Computed values

| Compound | Space group | Functional | Energy of formation [eV per atom] |
|---|---|---|---|
| trigonal Mn2S6Zr | P-3m1 | r2SCAN+rVV10 | -1.09 |